Calculated properties

At the HSE06 hybrid DFT level, Ba2Ca2Zn3As3F5 (space group P4/nmm) shows a birefringence at 193 nm on HSE06's bands of 0.085 and a refractive index at 193 nm on HSE06's bands of 1.22.

At the HSE06 hybrid DFT level, MnSeO4 (manganese selenate) (space group Cmcm) shows a birefringence at 193 nm on HSE06's bands of 0.174 and a refractive index at 193 nm on HSE06's bands of 2.00.